Calculated properties

Task: estimate the harmonic transition-state theory on RPBE//rev-vdW-DF2 result for IrCl3(a) → IrCl2(a) + Cl(a) on the Ir(111) surface with a preadsorbed boron density of 21.3 atoms/nm² (1.03 nm² cell) (remark: the barrier may be too high, as the path starts above the reactants' lowest state; the saddle has no imaginary mode on a rigid slab; the surface itself rearranges; the search may have missed a lower arrangement of the layer; may be too fast, as any rise to the separated fragments isn't counted).
Answer: log10 of the reaction probability per collision from the gas (300 °C) 0.0

Task: estimate the harmonic transition-state theory on optB88-vdW//rev-vdW-DF2 result for the reaction AlH3(N(CH3)3)* → AlH3* + N(CH3)3* on Al-terminated θ-CuAl2(001) precovered with 6.2 I per nm² (1.46 nm² cell) (remark: the same calculation in rev-vdW-DF2 missed its lab check on clean surfaces' barriers; the surface itself rearranges; any barrier to entering the layer is left out; no saddle, and the path may rise further; may be too fast, as any rise to the separated fragments isn't counted).
Answer: log10 of the reaction probability per collision from the gas (300 °C, if the layer doesn't block it) -4.6

Task: estimate the harmonic transition-state theory on optB88-vdW//rev-vdW-DF2 result for the reaction Ru(EtCp)2* → Ru(EtCp)* + (EtCp)* on Ru(10-15) precovered with 11.8 H per nm² (1.69 nm² cell) (remark: the same calculation in rev-vdW-DF2 missed its lab check on clean surfaces' barriers; may be too fast, as any rise to the separated fragments isn't counted).
Answer: log10 of the reaction probability per collision from the gas (300 °C, if the layer doesn't block it) 0.0

Task: estimate the harmonic transition-state theory on RPBE//rev-vdW-DF2 result for CH3CH2I* → C2H5* + I* on Mo(110) precovered with 2.7 CH2CHCH2/nm² (1.12 nm² cell) (remark: any barrier to entering the layer is left out).
Answer: log10 of the reaction probability per collision from the gas (300 °C, if the layer doesn't block it) -5.2

Task: estimate the harmonic transition-state theory on r2SCAN+rVV10//rev-vdW-DF2 result for the reaction Rh(EtCp)(cod)* → Rh(cyclo[CH2CH2CHCHCH2CHCHCH])(EtCp)* + H* on Rh(111) precovered with 5.7 NH per nm² (1.57 nm² cell, cod: 1,5-cyclooctadiene) (remark: the same calculation in rev-vdW-DF2 missed its lab check on clean surfaces' barriers; any barrier to entering the layer is left out; the slab's lower magnetic state isn't used; may be too fast, as any rise to the separated fragments isn't counted).
Answer: log10 of the reaction probability per collision from the gas (300 °C, if the layer doesn't block it) -1.5

Task: estimate the harmonic transition-state theory on rev-vdW-DF2 result for the reaction MoO2Br2* → MoO2Br* + Br* on Si-terminated tetragonal MoSi2(112) precovered with 16.9 Si per nm² (1.24 nm² cell) (remark: this method missed its lab check on clean surfaces' barriers; the layer has a lower arrangement that the search missed; the surface itself rearranges; counts from the reactant's rearranged layer; the top may be too high, as its layer is in a higher form than the reactant's; may be too fast, as any rise to the separated fragments isn't counted).
Answer: log10 of the reaction probability per collision from the gas (300 °C) 0.0

Task: estimate the harmonic transition-state theory on r2SCAN+rVV10//rev-vdW-DF2 result for SiH3CH3* → SiH2CH3* + H* on Si-terminated C54-TiSi2(111) with 8.8 Br/nm² preadsorbed (1.36 nm² cell) (remark: the same calculation in rev-vdW-DF2 missed its lab check on clean surfaces' barriers; the layer has a lower arrangement that the search missed; the surface itself rearranges; the search may have missed a lower arrangement of the layer; may include a further rebuilding of the surface; the layer is metastable).
Answer: log10 of the reaction probability per collision from the gas (300 °C, if the layer doesn't block it) -10.5

Task: estimate the harmonic transition-state theory on r2SCAN+rVV10//rev-vdW-DF2 result for the reaction Ni(CO)4* → Ni(CO)3* + CO* on Si-terminated NiSi2(111) precovered with 2.6 N(CH3)2 per nm² (1.15 nm² cell) (remark: the same calculation in rev-vdW-DF2 missed its lab check on clean surfaces' barriers; may be too fast, as any rise to the separated fragments isn't counted).
Answer: log10 of the reaction probability per collision from the gas (300 °C, if the layer doesn't block it) -7.6

Task: estimate the harmonic transition-state theory on rev-vdW-DF2 result for the reaction SiH3N(CH3)2* → N(CH3)2* + SiH3* on Si-terminated CoSi2(111) precovered with 2.7 Me-amd per nm² (1.49 nm² cell, Me-amd: N,N'-dimethylacetamidinate) (remark: this method missed its lab check on clean surfaces' barriers; the layer has a lower arrangement that the search missed; the layer rearranges into a higher form than its reference, and a lower one may exist; only an estimate, as no saddle converged; may be too fast, as any rise to the separated fragments isn't counted).
Answer: log10 of the reaction probability per collision from the gas (300 °C, if the layer doesn't block it) -13.0

Task: estimate the harmonic transition-state theory on optB88-vdW//rev-vdW-DF2 result for the reaction Ni(iPr-amd)2* → Ni(iPr-amd)* + iPr-amd* on Ni/Si-terminated NiSi(111) precovered with 3.9 Cl per nm² (1.54 nm² cell, iPr-amd: N,N'-diisopropylacetamidinate) (remark: the same calculation in rev-vdW-DF2 missed its lab check on clean surfaces' barriers; the saddle has no imaginary mode on a rigid slab; the layer rearranges into a higher form than its reference, and a lower one may exist; the search may have missed a lower arrangement of the layer; may be too fast, as any rise to the separated fragments isn't counted).
Answer: log10 of the reaction probability per collision from the gas (300 °C, if the layer doesn't block it) 0.0

Q: What does harmonic transition-state theory on optB88-vdW//rev-vdW-DF2 give for the reaction H2* → 2 H* on Al/Ni-terminated NiAl(110) precovered with 4.3 N(CH3)2 per nm² (0.94 nm² cell) (remark: the same calculation in rev-vdW-DF2 missed its lab check on clean surfaces' barriers; the barrier may be far too high, as the path may not begin at the reactant's lowest pose; any barrier to entering the layer is left out)?
A: The log10 of the reaction probability per collision from the gas (300 °C, if the layer doesn't block it) is -4.7.

Q: What does harmonic transition-state theory on optB88-vdW//rev-vdW-DF2 give for Ta(CH3)3Cl2(a) → Ta(CH2)(CH3)2Cl2(a) + H(a) on Si-terminated TaSi2(10-12) predosed to a coverage of 7.9 Cl atoms/nm² (1.53 nm² cell) (remark: the same calculation in rev-vdW-DF2 missed its lab check on clean surfaces' barriers; the surface itself rearranges; counts from the reactant's rearranged layer; the top may be too high, as its layer is in a higher form than the reactant's; may include a further rebuilding of the surface; may be too fast, as any rise to the separated fragments isn't counted)?
A: The log10 of the reaction probability per collision from the gas (300 °C, if the layer doesn't block it) is -20.5.

Task: estimate the harmonic transition-state theory on RPBE//rev-vdW-DF2 result for the reaction Al(CH3CH(CH2)CH3)3* → Al(CH3CH(CH2)CH3)2* + CH3CH(CH2)CH3* on Al/Sc-terminated Al3Sc(111) precovered with 2.0 acac per nm² (2.03 nm² cell, acac: acetylacetonate) (remark: the layer rearranges into a higher form than its reference, and a lower one may exist; may be too fast, as any rise to the separated fragments isn't counted).
Answer: log10 of the reaction probability per collision from the gas (300 °C, if the layer doesn't block it) -25.7